DFT results

| Crystal | Case | Method | Force on SiBr at 77.09 fs (positive back toward the surface) [eV/Å] | Force on SiBr at 90.5 fs (positive back toward the surface) [eV/Å] | Force on SiBr at 103.54 fs (positive back toward the surface) [eV/Å] |
|---|---|---|---|---|---|
| Si(100)-(2×1), with one Br on each dimer atom | recoil ejection of SiBr from the surface, kick along the outward normal to the group SiBr as a whole, which has 3 Si-Si bonds to the surface and whose Si lies 2.10 Å below the highest atom, 1.18 nm² cell at 0 K, one trajectory after a recoil of 17.36 eV | r2SCAN molecular dynamics | 0.88 | 0.45 | 0.21 |